Compound & Space group & Method & Cell volume per atom [Å^3/atom] \\
\hline
Hf$_{4}$TiN$_{4}$ & I4/m, #87 & r2SCAN+rVV10 & 12.3 \\
BaSr$_{2}$(AsO$_{4}$)$_{2}$ & R$\bar{3}$m, #166 & HSE06 & 14.5 \\